DFT results

Q: What does r2SCAN give for orthorhombic OsSb2 (osmium diantimonide) (space group Pnnm, #58)?
A: The mean vibrational wavenumber of the Os sublattice is 145 1/cm and the mean vibrational wavenumber of the Sb sublattice is 161 1/cm.

Q: What does r²SCAN + SOC give for holes in the valence band of triclinic SrLa5F17 (space group P1, #1)?
A: The Seebeck coefficient (1e+18 cm⁻³ doping, 300 K) is 677 uV/K, the Seebeck coefficient (1e+19 cm⁻³ doping, 300 K) is 480 uV/K, the Seebeck coefficient (1e+20 cm⁻³ doping, 300 K) is 287 uV/K and the Seebeck coefficient (1e+21 cm⁻³ doping, 300 K) is 125 uV/K.

Q: What does HSE06 give for YWN3 (space group R3c)?
A: The electronic contribution to the dielectric constant is 9.73, the real part of the refractive index is 3.12, the optical anisotropy Δn is 0.423, the reflectivity below the band gap is 0.265 and the high-frequency polarizability α_∞ is 10.9 Å³ per formula unit.

Q: What does r2SCAN give for Ga2AlCrS6 (space group C2/c) (at 300 K)?
A: The wavenumber below which vibrational modes carry 50% of the heat current is 51 1/cm and the wavenumber below which vibrational modes carry 90% of the heat current is 103 1/cm.

Task: estimate the PBEsol + SOC result for C15 TaCr2.
Answer: phonon energy ħω below which 50% of the resistivity ρ(77 K) arises 18 meV

Task: estimate the r2SCAN result for NdZnPO (space group R-3m).
Answer: rms thermal displacement of O atoms parallel to c at 298 K 0.077 Å and O RMS displacement ⊥ c at 298 K 0.080 Å

Q: What does r2SCAN give for monoclinic Ga3AlN4 (space group Cm, #8)?
A: The fixed-lattice el-ph contribution to dE_g/dT at 300 K is -0.33 meV/K, the electron-phonon zero-point renormalization of the band gap (fixed lattice) is -232 meV and the electron-phonon renormalization of the band gap at 300 K (fixed lattice) is -287 meV.

Q: What does r2SCAN give for orthorhombic Ca2ScGaS5 (space group Cmc21, #36) (remark: signs depend on the cell's orientation)?
A: The SHG tensor component d31 is -6.92 pm/V, the SHG tensor component d32 is 5.18 pm/V and the SHG tensor component d33 is 1.56 pm/V.

Q: What does r²SCAN + SOC give for cubic cesium tin trichloride (space group Pm-3m, #221) (remark: The undoped crystal's own electrons and holes change the coefficient by 10 μV/K or more up to 10¹⁸ per cm³ at 900 K, and the second set's often at heavier doping and lower temperature too. Those values hang on the gap, and on giving electrons and holes the same relaxation time. r2SCAN usually makes a gap too narrow. HSE06 gives these bands a gap of 0.81 eV)?
A: The intrinsic thermopower at 300 K is 314 uV/K, the intrinsic thermopower at 600 K is 213 uV/K and the intrinsic thermopower at 900 K is 159 uV/K.

Task: estimate the r2SCAN result for KP4N7 (space group Pnma).
Answer: d_NN(P–N) 1.57 Å and d_NN(K–N) 2.88 Å

Task: estimate the r²SCAN+rVV10 and r²SCAN result for tetragonal KPdPS4 (space group P42/mnm, #136).
Answer: frequency of the strongest IR mode 582 1/cm, maximum IR mode intensity 864 km/mol, summed IR intensity ΣI_IR 1649 km/mol and maximum polar LO phonon wavenumber 605 1/cm

Q: What does r2SCAN give for tetragonal Ba3Si4 (space group P42/mnm, #136)?
A: The DOS-weighted average phonon frequency ω_av is 169 1/cm, the Debye temp. (from avg. phonon frequency) is 324 K, the max. phononic bandgap width is 115 1/cm, the zero-point vibrational energy (ZPVE) is 31.4 meV atom⁻¹ and the isochoric specific heat capacity (298 K) is 0.309 J/(g K).